{"formula": "Sc3Ru4Si", "sg": "P4/mmm", "case": "neutral Ru-on-Si antisite, 32-atom simulation cell", "xc": "SOGGA", "D(E) averaged from about 0.4 eV below to about 0.4 eV above EF [states/eV per atom]": 0.847}
{"formula": "Ta2W9Mo", "sg": "P-3m1", "case": "(10-10) facet, 11.6 Å thick film", "xc": "SOGGA", "remark": "doubtful: it includes the strain energy of another functional's geometry", "surface energy per unit area [J/m2]": 3.96}
{"formula": "La3Ag2Ga4", "sg": "C2/m", "xc": "PBEsol", "D(E) averaged from about 0.2 eV below to about 0.2 eV above EF [states/eV per atom]": 0.630}
{"formula": "CaMg3", "sg": "P6_3/mmc", "xc": "r2SCAN", "calculated energy band gap [eV]": 0.00}
{"formula": "LaPd2Ga", "sg": "P63/mmc", "case": "(11-20) surface, 11.0 Å film", "xc": "PET-MAD-S 1.6 (machine-learned potential)", "surface energy per unit area [J/m2]": 1.22}
{"formula": "MgZn4Se5", "sg": "I-4", "case": "neutral Se vacancy (next to 1 Mg and 3 Zn), vs. pure elements, 30 atoms/cell", "xc": "HSE06", "defect formation energy [eV]": 3.91}
{"formula": "AuCoO2", "sg": "R-3m", "case": "(11-20) facet, 10.0 Å thick film", "xc": "HISS", "CBM depth below vacuum [eV]": 3.89}
{"formula": "In4P3Sb", "sg": "R3m", "case": "neutral Sb vacancy, 32-atom simulation cell", "xc": "optB88-vdW", "remark": "doubtful", "M_tot per cell [Bohr magnetons]": 0.467, "maximum spin magnetic moment on a single atom [Bohr magnetons]": 0.080}
{"formula": "Cd2SiO4", "sg": "Fddd", "case": "(001) surface, 5.9 Å film", "xc": "MS-B86bl", "remark": "doubtful: it includes the strain energy of another functional's geometry", "surface energy per unit area [J/m2]": 0.64}
{"formula": "Ti5Sb", "sg": "Cmmm", "case": "(010) facet, 6.5 Å thick film", "xc": "HSE06", "D(E) averaged from about 0.2 eV below to about 0.2 eV above EF [states/eV per atom]": 1.610}
{"formula": "Ba8AuIn2", "sg": "C2/m", "case": "(001) facet, 22.7 Å thick film", "xc": "PBEsol", "surface energy per unit area [J/m2]": 0.52}
{"formula": "Zr3IrRh2Zn3", "sg": "P-62m", "case": "(10-10) surface, 6.3 Å film", "xc": "PBEsol", "surface energy per unit area [J/m2]": 2.08}
{"formula": "KAg3ZrSe4", "sg": "P-43m", "xc": "HSE06", "calculated energy band gap [eV]": 2.12}
{"formula": "RbBaBr3", "sg": "Pmmn", "xc": "HSE06", "effective mass of electrons [m_e]": 0.38}
{"formula": "BaAg", "sg": "Pnma", "case": "(010) facet, 4.9 Å thick film", "xc": "LDA", "remark": "doubtful", "D(E) averaged from about 0.2 eV below to about 0.2 eV above EF [states/eV per atom]": 0.530}
{"formula": "geikielite (MgTiO3)", "sg": "R-3", "case": "Ir-for-Ti substitution, 1 out of 8", "xc": "PBEsol", "calculated maximum gap around the Fermi energy [eV]": 1.798, "calculated HOMO-LUMO gap [eV]": 0.000, "observed": "undoped MgTiO3 (R-3): band gap 3.7 eV (298 K)"}
{"formula": "Ba6Mg7", "sg": "R-3m", "case": "In-for-Mg substitution (3-fold site), 1 out of 14", "xc": "LDA", "D(E) averaged from about 0.4 eV below to about 0.4 eV above EF [states/eV per atom]": 0.986}
{"formula": "W4C3", "sg": "I4/mmm", "xc": "r2SCAN", "D(E) averaged from about 0.4 eV below to about 0.4 eV above EF [states/eV per atom]": 0.381}
{"formula": "Ba2Au6AgZn", "sg": "C2/m", "case": "(010) facet, 6.9 Å thick film", "xc": "HSE12s", "calculated energy band gap [eV]": 0.00}
{"formula": "Hf2Pt2Se3Te5", "sg": "Cm", "xc": "LDA", "remark": "doubtful: it includes the strain energy of another functional's geometry", "E_f [eV per atom]": -0.64}
{"formula": "CaPdCuGa", "sg": "R3m", "case": "(11-20) surface, 17.1 Å film", "xc": "r2SCAN", "vacuum work function [eV]": 3.88}
{"formula": "WMo2S5Te", "sg": "P3m1", "xc": "LDA", "calculated HOMO-LUMO gap [eV]": 0.088}
{"formula": "Rh2Ga2Ge", "sg": "P-3m1", "xc": "PBEsol", "D(E) averaged from about 0.2 eV below to about 0.2 eV above EF [states/eV per atom]": 0.522, "Voigt–Reuss–Hill shear modulus [GPa]": 47.44, "modulus of elasticity (Hill average) [GPa]": 129.4, "C11 [GPa]": 215.3, "C12 [GPa]": 115.2, "C13 [GPa]": 134.1}
{"formula": "Ti3Hf2C2N3", "sg": "C2", "case": "Ge-for-C substitution (next to 2 Hf and 4 Ti), 1 out of 10", "xc": "r2SCAN", "D(E) averaged from about 0.4 eV below to about 0.4 eV above EF [states/eV per atom]": 0.345}
{"formula": "Hf3TaNb2C6", "sg": "C2/m", "xc": "r2SCAN", "atomic volume [A^3/atom]": 11.8}
{"formula": "CeCoSi", "sg": "P4/nmm", "case": "neutral Co-on-Si antisite, 24-atom simulation cell", "xc": "PBEsol", "D(E) averaged from about 0.4 eV below to about 0.4 eV above EF [states/eV per atom]": 2.601, "spin polarisation in the vicinity of the Fermi level [%]": -1.74, "M_tot per cell [Bohr magnetons]": 0.870, "maximum spin magnetic moment on a single atom [Bohr magnetons]": 0.332}
{"formula": "AcFBrI", "case": "S-for-F substitution in a sheet, 1 out of 9", "xc": "SOGGA", "remark": "doubtful: it includes the strain energy of another functional's geometry", "substitutional energy [eV]": 5.62}
{"formula": "P-Ti3AlC", "case": "Zn-for-Al substitution, 1 out of 8", "xc": "LDA", "D(E) averaged from about 0.4 eV below to about 0.4 eV above EF [states/eV per atom]": 0.664}
{"formula": "AuAsTe", "sg": "Pnma", "case": "(010) facet, 9.0 Å thick film", "xc": "r2SCAN", "IP [eV]": 4.89}
{"formula": "BaPd6Ge4", "sg": "P-6m2", "xc": "PBEsol+SOC", "D(E) averaged from about 0.4 eV below to about 0.4 eV above EF [states/eV per atom]": 0.444}
{"formula": "Sc3RuPt2", "sg": "P4/mmm", "case": "(110) facet, 4.6 Å thick film", "xc": "PET-OMAD-S (machine-learned potential)", "surface energy per unit area [J/m2]": 1.52}
{"formula": "Ge5SiC", "sg": "Imm2", "xc": "r2SCAN", "cell length a [angstrom]": 3.742, "lattice parameter b [angstrom]": 3.750, "lattice parameter c [angstrom]": 37.45}